DFT results

Formula, Space group, Case, Theory, Remark, Defect formation energy [eV]
TaMoS4, R3m, "neutral H interstitial, 24-atom cell, from the pure elements", rev-vdW-DF2, doubtful: it includes the strain energy of another functional's geometry, -0.4
In6P2As3Sb, P1, "neutral In monovacancy (site 3 of 6), 24-atom supercell, referenced to the pure elements", MS1, doubtful: it includes the strain energy of another functional's geometry, 2.2